Calculated properties

[GGA-PBEsol] 2H delafossite copper(I) gallium oxide, +1% isotropic strain within the (0001) plane: lattice constant a = 3.000 Å, lattice constant c = 11.36 Å, density = 6.200 g/cm³, mean distance to the nearest neighbour = 1.879 Å, shortest distance from O to its first shell of neighbours = 1.839 Å, longest distance from O to its first shell of neighbours = 2.000 Å [measured: unstrained CuGaO2 (R-3m): density 6.034 g/cm³ (X-ray)]